[r2SCAN+rVV10] rhombohedral intermetallic LaRu₂NiGa₄ (space group R3̄m, No. 166): DOS near E_F (about ±0.2 eV) = 0.546 states/eV per atom
[r²SCAN] Pd2AuBi, (110) film, about 9 Å thick (remark: doubtful): DOS near E_F (about ±0.2 eV) = 0.428 states/eV per atom
[EV93] rhombohedral Sc₂SbSe(112̄0) (space group R3̄m, No. 166), slab thickness = 9.9 Å: DOS near E_F (about ±0.2 eV) = 0.502 states/eV per atom
[PBEsol] cubic intermetallic AgAl(001) (space group Fd3̄m, No. 227), slab thickness = 10.0 Å (remark: doubtful): DOS near E_F (about ±0.2 eV) = 0.390 states/eV per atom
[LDA] orthorhombic intermetallic Ca₂Cu₂Ga(100) (space group Immm, No. 71), slab thickness = 4.2 Å: DOS near E_F (about ±0.2 eV) = 0.662 states/eV per atom
[PBEsol] Ba4CaZn, (101) film, about 8 Å thick (on the ordered crystal's own axes), with Sr for the outermost Ba: DOS near E_F (about ±0.2 eV) = 1.674 states/eV per atom
[vdW-DF3-opt1] NbRhAl2, (110) film, about 8 Å thick (on the ordered crystal's own axes): DOS near E_F (about ±0.2 eV) = 0.636 states/eV per atom
[WC] PuRu (space group Pm-3m), (110) surface, 9.4 Å film (remark: doubtful): DOS near E_F (about ±0.2 eV) = 2.721 states/eV per atom, spin polarization near the Fermi level = 73.95 %, maximum local spin moment = 4.731 μB
[PBEsol] FeZn2 (space group I41/amd), (001) surface, 5.4 Å film: DOS near E_F (about ±0.2 eV) = 0.664 states/eV per atom, spin polarization near the Fermi level = -34.42 %, maximum local spin moment = 2.378 μB
[BEEF-vdW] intermetallic Ag₂In, slab model of the (001) surface, approximately 12 Å in thickness, {0001}-oriented in the parent hexagonal frame, gallium in place of the outermost indium: DOS near E_F (about ±0.2 eV) = 0.262 states/eV per atom
[r²SCAN] intermetallic Sc₂HfCu, slab model of the (110) surface, slab thickness of about 9 Å, indexed in the ordered cell, Cu atoms nearest the surface replaced with Mn: DOS near E_F (about ±0.2 eV) = 1.146 states/eV per atom, spin polarization near the Fermi level = -18.42 %, maximum local spin moment = 3.941 μB
[PBEsol] orthorhombic intermetallic Hf₅Ru₆Sn(001) (space group Immm, No. 71), slab thickness = 6.8 Å: DOS near E_F (about ±0.2 eV) = 0.774 states/eV per atom
[PBEsol] orthorhombic intermetallic VNi₅(100) (space group Cmmm, No. 65), slab thickness = 5.2 Å: DOS near E_F (about ±0.2 eV) = 1.287 states/eV per atom
[PBEsol] Fe₂C (diiron carbide), slab model of the (010) surface, t ≈ 10 Å, outermost Fe atoms replaced with Mn: DOS near E_F (about ±0.2 eV) = 0.802 states/eV per atom, spin polarization near the Fermi level = -22.38 %
[HSE06] intermetallic SrCu₃, slab model of the (112̄0) surface, t ≈ 10 Å, outermost Cu atoms replaced with Zn (remark: doubtful): DOS near E_F (about ±0.2 eV) = 0.335 states/eV per atom
[r2SCAN+SOC] tetragonal intermetallic SrRhGa(100) (space group P4/nmm, No. 129), slab thickness = 17.4 Å: DOS near E_F (about ±0.2 eV) = 0.462 states/eV per atom
[PBEsol] Zr3VS8 (space group R-3m), sheet, 2 layers: DOS near E_F (about ±0.2 eV) = 0.385 states/eV per atom, spin polarization near the Fermi level = 98.41 %, maximum local spin moment = 1.006 μB
[vdW-DF3-opt2] tetragonal MoGeSi (space group P4/nmm, No. 129): DOS near E_F (about ±0.2 eV) = 0.135 states/eV per atom
[PBEsol] VPd (space group P4/nmm): DOS near E_F (about ±0.2 eV) = 0.978 states/eV per atom
[HSE06] tetragonal intermetallic FeCo₄(110) (space group I4/m, No. 87), slab thickness = 13.2 Å: DOS near E_F (about ±0.2 eV) = 0.269 states/eV per atom, spin polarization near the Fermi level = -9.09 %, maximum local spin moment = 3.268 μB
[r²SCAN] rhombohedral intermetallic NbAu₄ (space group R3̄m, No. 166): DOS near E_F (about ±0.2 eV) = 0.464 states/eV per atom
[optB86b-vdW] Y3NiZn2Al3 (space group P-62m): DOS near E_F (about ±0.2 eV) = 0.689 states/eV per atom
[PBEsol] orthorhombic intermetallic AuCu₃(110) (space group Pmmm, No. 47), slab thickness = 6.4 Å (remark: doubtful): DOS near E_F (about ±0.2 eV) = 0.340 states/eV per atom
[r²SCAN] monoclinic intermetallic Nb₃WMo₆(100) (space group P2₁/m, No. 11), slab thickness = 15.0 Å: DOS near E_F (about ±0.2 eV) = 0.657 states/eV per atom